Calculated properties

1. La$_2$Cu$_4$AgAl$_3$ (space group P$\bar{4}$m2): r2SCAN meta-GGA number of 4d electrons per silver atom in filled states 9.8, E$_F$-referenced center of mass of the occupied Ag 4d partial DOS -5.25 eV, number of 3p electrons per aluminum atom in filled states 2.5, E$_F$-referenced center of mass of the occupied Al 3p partial DOS -2.27 eV